First-principles data

| formula | symmetry | system | theory | remark | result |
|---|---|---|---|---|---|
| Ba5Sr2Au2 | No. 164 | - | MACE-MPA-0 (machine-learned potential) | - | E_form -0.3 eV atom⁻¹ |
| MgSc2Hf | No. 166 | (10-10) face, 5.5-Å-thick slab | rVV10 | doubtful: it includes the strain energy of another functional's geometry | surface energy 1.4 J m-2 |